Task: estimate the one-shot HSE06 on r²SCAN+rVV10 orbitals and geometries result for a free-standing (100) film of 6 cation layers cut from polar orthorhombic (Pca21) Hf0.5Zr0.5O2 (polar axis c, Hf and Zr in alternate planes, in-plane lattice relaxed, with areas as cut, bare, faces named by its polarization as cut) (remark: not checked against measurements; the film left that phase as it relaxed, and what it became depends on the search; the k-mesh can miss a band edge).
Answer: χ (P⁺ surface) 3.02 eV and EA (negative polar face) 3.02 eV